Q: What does hybrid DFT (HSE06) give for a cubic CoGaGe(110) slab (space group F-43m, #216) (5.9 Å film) (remark: doubtful)?
A: The vacuum work function is 4.68 eV.